{"compound": "Si–N bond cleavage by aqueous HF₂⁻ in the silicon nitride cluster model Si(OH)₃-NHSiH₃", "system": "2 added explicit waters, c(etchant) = 1 mol/L, along the associative path", "method": "PBE0-D3(BJ)/SMD//B3LYP-D4", "remark": "this method missed its lab check; ωB97M-V's Si-N barriers are far below those from measured etch rates", "ΔG‡ at 25 °C (maximum rise in G from the reactants or any prior minimum) [kJ mol⁻¹]": 49.7, "log10 k (Eyring, per bond, k in s⁻¹, 25 °C, 1 M etchant)": 4.1}
{"compound": "TiO(CH₃CH(CH₃)O)2* on N/Ti-terminated TiN(100)", "method": "r2SCAN+rVV10//rev-vdW-DF2", "remark": "the same calculation in rev-vdW-DF2 missed its lab check", "ΔE_form (ref. Ti(s), CH₄(g), H₂O(g), H₂(g)) [eV]": -1.69}
{"compound": "polar orthorhombic HfO₂", "space_group": "Pca2₁", "system": "Sr replacing Hf paired with Sr replacing Hf, charge -1, spin 1/2, about C1 symmetry, nucleus: Sr with 8 O at 2.33 to 2.96 Å, part of the defect, 2.33 Å from the atom with the most spin", "method": "r2SCAN on HSE06 geometries", "remark": "the electron may be partly the host's own; the isotropic part lacks core polarization", "a_iso(⁸⁷Sr) [MHz]": -24.2, "axial hyperfine constant b(⁸⁷Sr) (with A∥ = a + 2b) [MHz]": -7.04}
{"compound": "wurtzite AlN", "system": "Y replacing Al paired with C replacing N, charge 0, spin 1/2, about C3v symmetry, nucleus: Y with 4 N at 2.16 to 2.98 Å and 1 C at 2.22 Å, part of the defect, 2.22 Å from the atom with the most spin", "method": "HSE06", "remark": "the isotropic part lacks core polarization", "isotropic hyperfine constant a of yttrium-89 [MHz]": -134, "⁸⁹Y uniaxial hyperfine constant (A∥ − a_iso)/2 [MHz]": -12.4}